First-principles data

Calculations on the etch step (*Si)2(*SiH)Si(CH3) + H2O(g) → (*Si)2Si(CH3)(OH) + *SiH2 (H2O breaking the Si-Si dimer bond) on hydrogen-passivated Si(100)-2×1 surface with one hydrogen atom on each dimer atom (periodic slab with a lateral area of 1.18 nm²) with HSE06-D3(BJ)//r2SCAN+rVV10 with a ωB97M-V cluster correction (remark: r2SCAN+rVV10 missed its lab check on barriers) yield an activation barrier relative to the adsorbed reactants of 1.60 eV, a TS energy relative to isolated reactants of 1.43 eV, a backward barrier of 2.23 eV and an effective activation energy Ea,eff (greatest rise from any state to any later state) of 1.60 eV.
Calculations on Ru-for-Al substitution at the CSL interface of RuAl(110) and TiN(111) (Ti-terminated) (substituting on the most open Al site, one antisite atom per 1.64 nm², matched at 13:21 surface cells, rotated by 11.3°, TiN strained by 1.7% and -1.2%) with DFT-r2SCAN (remark: not checked against measurements; an idealized interface, with no sites tried inside the TiN) yield a segregation energy relative to a substitutional site in bulk RuAl (negative = favorable segregation) of -0.40 eV.
With r2SCAN+rVV10//rev-vdW-DF2, we obtain for the Al(N(CH3)2)2I surface species on the Al-terminated (110) facet of γ-phase TiAl (remark: the same calculation in rev-vdW-DF2 missed its lab check; the slab's lower magnetic state isn't used) an energy of adsorption (negative = exothermic) of -3.10 eV and a ΔE_form, energy zero set by solid Al and CH4, NH3, HI and H2 gases of -0.36 eV.
With transition-state theory on r2SCAN+rVV10, we obtain for MoCl5 adsorbed on a full inhibitor layer of HCOOH (bound by HCOOH → CHO2* + ½ H2; 7.4 per nm²) on W (110), bare (surface cell area 1.48 nm², p = 10 Pa) (remark: not checked against measurements; with estimated vibrations) a log₁₀ of the equilibrium fractional surface coverage of the undissociated molecule at 400 °C, reactions excluded of -0.2.